Calculated properties

tetragonal HfMgN2 (110) (I-42d), t_film = 8.6 Å; HSE06@PBE; ionization potential 4.71 eV
cubic boron arsenide (110), t_film = 20.4 Å; r²SCAN; ionization potential 5.25 eV